Computed values

Compound & Space group & Case & Theory & Remark & Result \\
\hline
HfZrN$_2$ & #59 & - & MS2 & - & density of states within about 0.2 eV of the Fermi energy 0.302 states/eV per atom \\
Pt$_2$AgNiSi$_4$ & #6 & +1.5% (001) biaxial strain & BLYP & - & density of states within about 0.2 eV of the Fermi energy 0.325 states/eV per atom \\
TiNi6Ga & P4/mmm & +5.4% shear strain between [100] and [001] & HLE17 & - & density of states within about 0.2 eV of the Fermi energy 0.559 states/eV per atom \\
Co$_5$In$_2$Ni & #160 & under biaxial strain of +2% in the (10-10) plane, other dimensions fixed & HISS & doubtful: the cells may be in different spin or electronic states, so their differences needn't come from the stated change & density of states within about 0.2 eV of the Fermi energy 0.178 states/eV per atom; spin polarisation in the vicinity of the Fermi level 9.44 %; highest spin magnetic moment among all atomic sites 2.369 μB \\
Ba$_2$PtCuSb$_2$ & #187 & -3% (0001) biaxial strain & PBEsol & - & density of states within about 0.2 eV of the Fermi energy 0.334 states/eV per atom; strain energy per atom 28.50 meV per atom; average in-plane stress (σ$_{xx}$ + σ$_{yy}$)/2 (tensile > 0) -5.545 GPa \\
Ti$_2$MoNi & #123 & at the lattice parameters of Ti$_2$MoPd & LDA & - & density of states within about 0.2 eV of the Fermi energy 0.931 states/eV per atom; ⟨v$_F$⟩ 2.880 10⁵ m/s \\
Zn$_5$Cu & #123 & at the lattice parameters of Ag$_5$Cu & HSE06 & - & density of states within about 0.2 eV of the Fermi energy 0.304 states/eV per atom \\
tetragonal TiRh & - & shear strain of +3% between the [100] and [001] directions & mBEEF & - & density of states within about 0.2 eV of the Fermi energy 1.073 states/eV per atom; ⟨v$_F$⟩ 3.736 10⁵ m/s; strain energy per atom 1.871 meV per atom; shear stress τ 1.476 GPa \\